Crystal, Symmetry, System, experiment, Functional, G [GPa], E-modulus [GPa]
Mg2Ag3Ga, Cmmm, -, -, r2SCAN, 24, 66
BaCN2, I4/mcm, -, -, r2SCAN, 30, 77
sarcopside-type Ni3(PO4)2, P21/c, -, -, r²SCAN+U, 63, 160
NaCl-type GdO, -, -, -, r2SCAN, 84, 213
NaTl-type LiZn, Fd-3m, -, -, r2SCAN, 30, 74
Mn3Al2Ge, P4/mmm, -, -, r2SCAN, 55, 138
La5AsS4, I4/mmm, -, -, r²SCAN+rVV10, 44, 113
B20 RhGe, P213, -, -, r2SCAN, 52, 133
Ti2Co3Sn2, R3m, -, -, r2SCAN, 73, 188
tetragonal La2CoO4, I4/mmm, -, -, r2SCAN, 71, 185
Sc5Te4, I4/m, NSP calculation, -, r2SCAN, 19.9, 52.3
BaAg3Cd2, Cmmm, -, -, r2SCAN, 21, 55
AgSe2, Pa-3, -, -, r²SCAN+rVV10, 20, 54
NaCl-type SnSb, -, -, -, r²SCAN+rVV10, 33, 83
SrPd2Ga3, P6/mmm, -, -, r2SCAN, 41, 108
MnTe8S6O29(SO3), P1, -, -, r2SCAN, 18, 43
double perovskite Sr2AlSbO6, -, -, -, r²SCAN+rVV10, 122, 299
AgCuSnTe3, Cc, -, -, r²SCAN+rVV10, 17, 46
Ta2NbIr, Fm-3m, -, -, r2SCAN, 115, 299
Mg4CdSe5, Cmc21, -, -, r²SCAN+rVV10, 16, 44
Pt2InBi, P-6m2, -, -, r2SCAN, 40, 108
half-Heusler LaPtBi, -, -, -, r²SCAN+rVV10, 37, 97
L21 ScAu2In, -, -, -, r²SCAN+rVV10, 29, 80
CuTa3O8, P21/c, -, -, r2SCAN, 59, 157
BaAl2Ge2, Pnma, -, -, r²SCAN+rVV10, 39.7, 97.5
CdHfCl6, P-31c, -, -, r²SCAN+rVV10, 8, 21
TlCuHfSe3, Cmcm, -, -, r²SCAN+rVV10, 27, 68
PbSc2I2, R-3m, -, -, r²SCAN+rVV10, 15, 37
Er2NpO6, P4_2/mnm, -, -, r²SCAN+U, 67, 177
AgSbSe3, C2/m, -, -, r²SCAN+rVV10, 10, 27
Ni2SiO4, Fd-3m, -, "shear modulus = 106 GPa (spinel, single crystal, 298 K)", r2SCAN, 107, 277
TaAlGe, P3_212, -, -, r2SCAN, 101, 249